Calculated properties

Within LDA, titanium(IV) selenide (P6_3mc) (biaxially strained by -1.6% in the (0001) plane) is found to have a DOS within ~0.2 eV of E_F of 0.364 states/eV per atom, an energy difference ΔE with respect to the unstrained lattice of 4.687 meV atom⁻¹ and an average in-plane normal stress (+ tensile, − compressive) of -2.188 GPa. Within LDA, CaAl2C2 (P-3m1) (at 2 GPa) is found to have a calculated band-gap energy of 0.7 eV. Within PET-MAD-S 1.6 (machine-learned potential), CSiW2 (Imm2) is found to have a formation enthalpy of 0.3 eV atom⁻¹. Within PBEsol, PdNiCu4 (P4/mmm) is found to have a DOS within ~0.2 eV of E_F of 0.482 states/eV per atom, a shear modulus (VRH average) of 53.65 GPa, a VRH-averaged elastic modulus E of 146.7 GPa, a c11 of 255.1 GPa, a c12 of 124.3 GPa and a c13 of 176.2 GPa. Within LDA, AlInS6Si2 (Cm) (-1.2% [100] uniaxial strain) is found to have a calculated lowest direct bandgap of 1.544 eV. CuIO6Sr (P312) was studied in HISS, where its wavenumber of the lowest-lying optical phonon at the Brillouin zone centre (negative if imaginary) equals 127.4 cm-1. Within r²SCAN, AgCoSn4 (P4/mmm) is found to have a DOS within ~0.2 eV of E_F of 0.488 states/eV per atom. PbSe (P21/m) (at 1.5 GPa) was studied in HSE06, where its calculated lowest direct bandgap equals 0.877 eV. Measurements on PbSe (rocksalt, Fm-3m) at ambient pressure find a smallest direct gap of 0.29 eV (300 K, direct). Within HSE06, Au2BaP6Si4Sr (Pm) is found to have a volume per atom of 23 A^3/atom. Within MACE-MPA-0 (machine-learned potential), LaO6PZr (P312) is found to have a formation enthalpy of -3.0 eV atom⁻¹. Within LDA, BaCa3Zn4Ge4 (C2/m) (-2.4% uniaxial strain along [001]) is found to have a DOS within ~0.4 eV of E_F of 0.278 states/eV per atom. HfMn2Pt9 (P-3m1) was studied in PET-OMat-S (machine-learned potential), where its formation enthalpy equals -0.6 eV atom⁻¹. strontium metasilicate (R-3) was studied in LC-ωPBE+SOC, where its calculated band-gap energy equals 12.5 eV. Within PBEsol, Ga3AlP2Sb2 (P3m1) (on the lattice of Ga3AlAs2Sb2) is found to have a DOS within ~0.2 eV of E_F of 0.054 states/eV per atom. MnSe4Te2W2 (P3m1) was studied in LDA (remark: not the ground state; doubtful), where its volume per atom equals 21 A^3/atom. AlCoNiRu (Pmmm) was studied in r²SCAN (remark: doubtful; without LO-TO splitting), where its highest phonon wavenumber at q = 0 (without LO–TO splitting) equals 396 cm-1.